DFT results

compound	functional	smallest bond length between C of the adsorbate and Cu of the surface [Å]	smallest bond length between O of the adsorbate and Cu of the surface [Å]	maximum C–C bond distance in the adsorbate [Å]	adsorbate C–H bond length [Å]	adsorbate C–O bond length [Å]
Cu(111) with adsorbed CCCHCO	rev-vdW-DF2	1.93	2.09	1.41	1.10	1.27